DFT results

Q: What does PBE give for AlSiB6 (No. 65)?
A: The E_form is 0.09 eV per atom.

Task: estimate the rev-vdW-DF2 result for SrSbSe2F (No. 129).
Answer: mean atomic volume 24.2 Å3/atom

Q: What does r2SCAN give for KPbNbTcO6 (F-43m)?
A: The density ρ is 6.98 g/cc and the atomisation energy per atom is 5.48 eV per atom.

Q: What does r2SCAN+U give for CrRuBr3Cl3 (No. 146)?
A: The calculated Eg (direct) is 0.58 eV.

Q: What does PBE give for PrMgAl (No. 189)?
A: The mean atomic volume is 25.9 Å3/atom.

Task: estimate the HSE06 result for KAu3S2 (No. 164).
Answer: calculated Eg (direct) 3.08 eV, density ρ 6.50 g/cc and formation energy with respect to competing phases -6 meV per atom

Task: estimate the PBE result for CsPrTe2 (No. 166).
Answer: density ρ 5.11 g/cc and formation energy with respect to competing phases -79 meV per atom

Q: What does PBE give for TaCoIr4 (No. 38)?
A: The max. atomic moment is 0.96 Bohr magnetons, the magnetic polarization J is 0.16 T, the magnitude of the spin polarization at the Fermi level is 12 % and the ferromagnetic stabilization energy relative to the lowest competing magnetic order is 3 meV per magnetic atom.

Task: estimate the r2SCAN result for KZnCrO3 (R3m).
Answer: E_form -1.96 eV per atom

Task: estimate the RPBE result for Pd2AgGa (No. 123) (compare: mixture).
Answer: volume calculated with the RPBE functional 16.20 Å3/atom and ΔEf (RPBE) -0.424 eV per atom

Task: estimate the HSE06 result for CsLiNb2O6 (No. 147).
Answer: calculated Eg (direct) 5.49 eV

Q: What does r2SCAN give for Li4N2(CN2) (P4/mmm)?
A: The magnetization M is 0.00 μB/atom.

Task: estimate the r2SCAN+rVV10, averaged at 300 K result for IrAsTe (P213).
Answer: average hole effective mass 0.36 m0

Q: What does r2SCAN+U give for Mn2PtO6 (No. 136)?
A: The current spin polarization P (maximized over direction) is 0.0 %, the largest altermagnetic band splitting is 0.00 eV, the average AM spin splitting is 0.000 eV and the stabilization energy of the best altermagnetic state over the best non-altermagnetic state is -15.8 meV per magnetic atom.

Task: estimate the r2SCAN result for KVP (No. 129).
Answer: magnetization M 0.00 μB/atom

Task: estimate the r2SCAN result for TlTaSe2 (No. 187).
Answer: calculated VBM–CBM gap 0.00 eV